amorphous SiO2 functionalized with Si-CH3 at 4.1 groups per nm², etch step (*O)3Si(CH3) + HF(g) + NH3(g) → (*O)3SiF + CH4(g) + NH3(g) (HF replacing CH3, with NH3 as the proton's relay), reaction site: Si, initial bonds to O: 1.61, 1.64 and 1.66 Å, to C: 1.84 Å, bond broken: 1.84 Å, cell area: 1.45 nm² by HSE06-D3(BJ)//r²SCAN+rVV10 with a ωB97M-V cluster correction (remark: not checked against measurements; may include the release of crowding strain; one patch of a glass that a learned potential made; one site of one small amorphous model) -> reaction energy from separated reactants to separated products -1.62 eV, final-state energy relative to the separated reactants (products still adsorbed) -1.93 eV, energy to remove the two co-adsorbed product molecules to the gas phase 0.32 eV
OH-terminated amorphous Al2O3 (7.2 OH nm⁻²), reaction OH* + PhCOOH → C7H5O2* + H2O (PhCOOH = benzoic acid), surface cell area 1.11 nm² by ωB97M-V//r²SCAN+rVV10 (remark: not checked against measurements; one patch of a glass that a learned potential made; the slab has a lower form) -> reaction energy before product desorption, relative to the separated reactants -1.21 eV